DFT results

Calculations on S9 Sb8 (space group R-3m) with HSE06 yield a calculated band gap of 0.00 eV.